Calculated properties

Crystal; Symmetry; System; Functional; Result
Sc₃Mn₄Ge₄; #71; -; DFT (r2SCAN); "density 5.69 g/cm³; energy above competing phases 5 meV/atom; cohesive energy 4.27 eV/atom; states at Fermi level 0.71 per eV per atom"
Nb₃Rh₇; #12; -; r2SCAN+rVV10; "density 11.32 g/cm³; energy above competing phases 19 meV/atom; cohesive energy 6.65 eV/atom; states at Fermi level 0.68 per eV per atom"
CrSn₈Ge₇F₄₈; #69; -; DFT-PBEsol; "density 3.47 g/cm³; energy above competing phases 32 meV/atom"
Y2Pt3In5; Cmc21; -; DFT (r2SCAN); "density 10.31 g/cm³; energy above competing phases 17 meV/atom; cohesive energy 4.58 eV/atom; states at Fermi level 0.49 per eV per atom"
Ti₂Ni₃Zn; #164; -; DFT (r2SCAN); "density 7.35 g/cm³; energy above competing phases 28 meV/atom; cohesive energy 4.52 eV/atom; states at Fermi level 0.76 per eV per atom"
Ca2NiPtP2; Pmc21; -; DFT (r2SCAN); "density 5.81 g/cm³; cohesive energy 4.70 eV/atom; states at Fermi level 0.438 per eV per atom"
Ce₃GaC; #221; -; DFT (r2SCAN); "density 6.85 g/cm³; energy above competing phases -10 meV/atom; cohesive energy 4.88 eV/atom; states at Fermi level 0.80 per eV per atom"
Ta₅W₃; #47; non-spin-polarized; DFT (r2SCAN); "density 17.68 g/cm³; cohesive energy 8.03 eV/atom; states at Fermi level 0.854 per eV per atom"